DFT results

InAlO3 [P63/mmc] / strained cells' levels (r2SCAN, without spin-orbit coupling) / electron deformation potential 6.6 eV
Ga2GeS [#122] / strained cells' levels (r2SCAN, without spin-orbit coupling) / electron deformation potential 7.5 eV
RbMg4P3 [#166] / strained cells' levels (r2SCAN, without spin-orbit coupling) / electron deformation potential 3.8 eV
kesterite Ag2ZnSnTe4 / strained cells' levels (r2SCAN, without spin-orbit coupling) / electron deformation potential 4.9 eV
chalcopyrite CuAlS2 [#122] / strained cells' levels (r2SCAN, without spin-orbit coupling) / electron deformation potential 2.4 eV
defect chalcopyrite CdGa2S4 [I-4] / strained cells' levels (r2SCAN, without spin-orbit coupling) / electron deformation potential 4.6 eV
Cd2TeSe [P-4m2], temperature: 300, bands: hse06, carriers: electrons, doping: 19 / strained cells' levels (r2SCAN, without spin-orbit coupling) / electron deformation potential 4.1 eV
chalcopyrite ZnSnP2 [#122] / strained cells' levels (r2SCAN, without spin-orbit coupling) / electron deformation potential 5.2 eV
Cu2HgSiTeS3 [#8] / strained cells' levels (r2SCAN, without spin-orbit coupling) / electron deformation potential 4.4 eV
HgBeSe2 [#122], temperature: 300, bands: hse06, carriers: electrons, doping: 19 / strained cells' levels (r2SCAN, without spin-orbit coupling) / electron deformation potential 4.9 eV
tetragonal AgInS2, temperature: 600, bands: hse06, carriers: electrons, doping: 19 / strained cells' levels (r2SCAN, without spin-orbit coupling) / electron deformation potential 4.1 eV
NaLaSe4 [#125] / strained cells' levels (r2SCAN, without spin-orbit coupling) / electron deformation potential 0.9 eV
Hg4BeIn2Te8 [#119] / strained cells' levels (r2SCAN, without spin-orbit coupling) / electron deformation potential 4.7 eV
MgBeSn2As4 [#82] / strained cells' levels (r2SCAN, without spin-orbit coupling) / electron deformation potential 2.8 eV
ReTe2 [P-1] / strained cells' levels (r2SCAN, without spin-orbit coupling) / electron deformation potential 1.3 eV
Cu2Zn3(AsO4)4 [#1] / strained cells' levels (r2SCAN, without spin-orbit coupling) / electron deformation potential 1.7 eV
Li2Tl2GeTe4 [Ibam], temperature: 600, bands: hse06, carriers: electrons, doping: 19 / strained cells' levels (r2SCAN, without spin-orbit coupling) / electron deformation potential 1.5 eV
La6UO12 [#148] / strained cells' levels (r2SCAN, without spin-orbit coupling) / electron deformation potential 1.6 eV
CdIn2S4 [Fd-3m] / strained cells' levels (r2SCAN, without spin-orbit coupling) / electron deformation potential 6.7 eV
Bi2In4Se9 [#165] / strained cells' levels (r2SCAN, without spin-orbit coupling) / electron deformation potential 3.7 eV
Ruddlesden-Popper Ba2PbO4 [I4/mmm] / strained cells' levels (r2SCAN, without spin-orbit coupling) / electron deformation potential 3.2 eV
MgCdTe2 [#122], temperature: 600, bands: hse06, carriers: electrons, doping: 19 / strained cells' levels (r2SCAN, without spin-orbit coupling) / electron deformation potential 4.2 eV
Cu2ZrSe3 [C2/m] / strained cells' levels (r2SCAN, without spin-orbit coupling) / electron deformation potential 1.4 eV
ZnIn2Te4 [#82] / strained cells' levels (r2SCAN, without spin-orbit coupling) / electron deformation potential 3.9 eV